Simulation summary

We ran r2SCAN meta-GGA on RbCaI<sub>3</sub> (Pnma) and found that its magnetic moment per atom is 0.0 Bohr magnetons per atom.
We ran r2SCAN meta-GGA on MnCoGa (P-3m1) and found that its magnetic moment per atom is 0.0 Bohr magnetons per atom.
When MnCo<sub>2</sub>Ga<sub>3</sub> (P4/mmm) is calculated with r2SCAN meta-GGA, the magnetic moment per atom is 0.0 Bohr magnetons per atom.
When chalcopyrite BeSiN<sub>2</sub> (I-42d) is calculated with r2SCAN meta-GGA, the magnetic moment per atom is 0.0 Bohr magnetons per atom.
We ran r2SCAN meta-GGA on Mn<sub>5</sub>C<sub>2</sub> (C2/c) and found that its magnetic moment per atom is 0.2 Bohr magnetons per atom.
We ran r2SCAN+rVV10 on Sr<sub>4</sub>SbAsO (I4mm) and found that its magnetic moment per atom is 0.0 Bohr magnetons per atom.
We ran HSE06 hybrid DFT on Ca<sub>3</sub>La(CN<sub>2</sub>)<sub>2</sub>F<sub>5</sub> (Cm) and found that its magnetic moment per atom is 0.0 Bohr magnetons per atom.
When Cd<sub>3</sub>Te<sub>2</sub>Se (Cc) is calculated with r2SCAN+rVV10, the magnetic moment per atom is 0.0 Bohr magnetons per atom.
We ran r2SCANh on Ca<sub>4</sub>ZnO<sub>5</sub> (I4) and found that its magnetic moment per atom is 0.0 Bohr magnetons per atom.
We ran r2SCAN+rVV10 on LiMgSbO<sub>4</sub> (Imma) and found that its magnetic moment per atom is 0.0 Bohr magnetons per atom.
When Cd<sub>2</sub>ZnS<sub>3</sub> (Cmc2<sub>1</sub>) is calculated with r2SCAN meta-GGA, the magnetic moment per atom is 0.0 Bohr magnetons per atom.
We ran r2SCAN meta-GGA on ordered In<sub>0.25</sub>Al<sub>0.75</sub>N (Cm) and found that its magnetic moment per atom is 0.0 Bohr magnetons per atom.
We ran r2SCAN+rVV10 on 2H-WTe<sub>2</sub> and found that its magnetic moment per atom is 0.0 Bohr magnetons per atom.
When HfHg (P4/nmm) is calculated with r2SCAN+rVV10, the magnetic moment per atom is 0.0 Bohr magnetons per atom.
When LaCoSi3 (I4mm) is calculated with r2SCAN meta-GGA, the magnetic moment per atom is 0.0 Bohr magnetons per atom.
We ran r2SCAN meta-GGA on Si<sub>3</sub>As<sub>4</sub> (I-42m) and found that its magnetic moment per atom is 0.0 Bohr magnetons per atom.
We ran r2SCAN meta-GGA on TiPt8 (I4/mmm) and found that its magnetic moment per atom is 0.0 Bohr magnetons per atom.
We ran r2SCAN+U on Cu<sub>5</sub>O<sub>2</sub>(PO<sub>4</sub>)<sub>2</sub> (P-1) and found that its magnetic moment per atom is 0.0 Bohr magnetons per atom.
When MnCoP<sub>2</sub> (Pmn2<sub>1</sub>) is calculated with r2SCAN meta-GGA, the magnetic moment per atom is 0.0 Bohr magnetons per atom.
When MnFe<sub>7</sub> (Fm-3m) is calculated with r2SCAN meta-GGA, the magnetic moment per atom is 2.9 Bohr magnetons per atom.
When YMn8Fe4 (Cm) is calculated with r2SCAN meta-GGA, the magnetic moment per atom is 0.1 Bohr magnetons per atom.
When MnCoCuGe2 (P3m1) is calculated with r2SCAN meta-GGA, the magnetic moment per atom is 0.0 Bohr magnetons per atom.
We ran r2SCAN+rVV10 on CsTaTe3 (P63/mmc) and found that its magnetic moment per atom is 0.0 Bohr magnetons per atom.
When YHf<sub>3</sub>N<sub>4</sub> (R-3m) is calculated with r2SCAN meta-GGA, the magnetic moment per atom is 0.0 Bohr magnetons per atom.